SnTiSc$_{2}$O$_{7}$ in Cm, #8 was studied in RS-DDH, where its theoretical E$_{g}$^dir equals 6.865 eV.
Heusler ZrPd2Al in Fm-3m was studied in MS-B86bl, where its DOS near E$_{F}$ (about ±0.2 eV) equals 0.658 states/eV per atom and its average Fermi velocity equals 4.230 10⁵ m/s.
ZrHf$_{3}$N$_{3}$ in R3m, #160 was studied in r2SCAN, where its cell parameter a equals 3.204 angstrom, its c-axis length equals 31.65 angstrom, its density equals 11.84 g cm⁻³ and its mean nearest-neighbor separation equals 2.258 angstrom.
ordered La$_{2}$Se$_{2.5}$S$_{0.5}$ in P$\bar{1}$, #2 was studied in LDA (remark: doubtful: it includes the strain energy of another functional's geometry), where its formation enthalpy equals -1.92 eV per atom.
Within MACE-MPA-0 (machine-learned potential), LaAg2Zn in R-3m is found to have a C44 of 26.31 GPa, a polycrystalline Poisson's ratio ν (Hill average) of 0.343, an aggregate compressional wave velocity V$_{P}$ of 3.562 km/s, an isotropic aggregate V$_{S}$ of 1.740 km/s and a Debye characteristic temperature from elastic data of 204.5 K.
Within N12, Ag$_{2}$Ba$_{2}$S$_{2}$Se in C2/m, #12 (remark: doubtful) is found to have a static ε$_{r}$ of 12.9.
In$_{2}$Cd$_{2}$Zn$_{3}$S$_{8}$ in F222, #22 (-1.2% isotropic strain within the (001) plane) was studied in HSEsol, where its lowest Γ-point phonon frequency excluding acoustic modes (imaginary reported as negative) equals 41.99 cm^-1.
Within OFR2, SnInAgMg in Cm, #8 is found to have a formation enthalpy of -0.04 eV per atom.